DFT results

Mg_5 on clean tetragonal W₂N(001) (β-Mo₂N structure), most stable flat-lying geometry / PBEsol (remark: the surface is metastable, as it has a lower form) / d_min(Mg-Mg) in the cluster 3.04 angstrom / minimum distance to surface N atoms 2.12 angstrom / sum of the Bader charges of the cluster atoms 5.51 e / total Hirshfeld spin moment of the cluster 0.0 μ_B / adhesion energy of the cluster to the support, without cluster relaxation energy (positive = attractive) 10.75 eV